DFT results

* Cs2LiAlP2 (Ibam): DD-RSH-CAM with spin-orbit coupling theoretical bandgap 2.58 eV
* Ga3Si5P2 (Pmm2): r²SCAN net spin moment 0.00 μ_B/atom